r2SCAN+rVV10 run on amorphous HfO2 with 6.7 OH/nm² after adsorption of 1.7 HCl/nm², surface unit cell of 1.20 nm² (remark: a rebuilt layer, which a real surface needn't reach; from a provisional projection; one patch of a glass that a learned potential made) finished: avg. ICOHP (Hf–O back bonds, intact), before modification, surface Hf binding 1 added Cl = -4.81 eV, mean ICOHP of remaining hafnium–oxygen back bonds after the modification at surface Hf attached to 1 added Cl = -4.54 eV
r2SCAN+rVV10 run on initially bare anatase TiO2(001), after adsorbing 3.1 HF per nm², 1.28 nm² cell (remark: a rebuilt layer, which a real surface needn't reach; from a provisional projection; the starting surface has a lower form) finished: avg. ICOHP (Ti–O back bonds, intact), before modification, surface Ti binding 1 added F = -4.93 eV, mean ICOHP of remaining titanium–oxygen back bonds after the modification at surface Ti attached to 1 added F = -4.64 eV
r2SCAN+rVV10 run on SrTiO3(001) (tetragonal, SrO-terminated), starting from the bare surface, with 2.5 O per square nanometre exchanged for 2 Cl apiece, surface unit cell of 1.21 nm² (remark: a rebuilt layer, which a real surface needn't reach; from a provisional projection) finished: avg. ICOHP (Sr–O back bonds, intact), before modification, surface Sr binding 2 added Cl = -0.61 eV, mean ICOHP of remaining strontium–oxygen back bonds after the modification at surface Sr attached to 2 added Cl = -0.61 eV
r2SCAN+rVV10 run on originally adsorbate-free bixbyite Y2O3(111) following oxygen-to-bromine exchange (6.2 O removed per nm², 2 Br added per O removed), surface unit cell of 1.94 nm² (remark: a rebuilt layer, which a real surface needn't reach; from a provisional projection) finished: avg. ICOHP (Y–O back bonds, intact), before modification, surface Y binding 3 added Br = -3.85 eV, mean ICOHP of remaining yttrium–oxygen back bonds after the modification at surface Y attached to 3 added Br = -3.71 eV